Computed values

According to DFT (r2SCAN), Ag2KS4Sb [I-42m, tetragonal] has a density of 4.13 g/cm3, an energy above the convex hull of competing phases of -1 meV/atom and a cohesive energy of 3.11 eV atom⁻¹.
According to DFT (r2SCAN), La2RuN3 [Immm] has an incompressibility of 159 GPa.